Task: estimate the PBE0 result for Si on Hf's site next to interstitial N in monoclinic HfO2 in P21/c (remark: N_i can rearrange into a lower defect).
Answer: binding energy Eb for Si_{Hf}[0] + N_{i}[3+] → (Si_{Hf}–N_{i})[3+] (positive means attraction) 2.66 eV, binding energy Eb for Si_{Hf}[0] + N_{i}[2+] → (Si_{Hf}–N_{i})[2+] (positive means attraction) 2.00 eV, binding energy Eb for Si_{Hf}[0] + N_{i}[+] → (Si_{Hf}–N_{i})[+] (positive means attraction) 1.65 eV and binding energy Eb for Si_{Hf}[0] + N_{i}[−] → (Si_{Hf}–N_{i})[−] (positive means attraction) 1.45 eV